DFT results

With G0W0 from r2SCAN, before the exciton, we obtain for Ti2SnO6 in P42/mnm a calculated G₀W₀ quasiparticle gap (excitonic effects neglected) of 3.38 eV.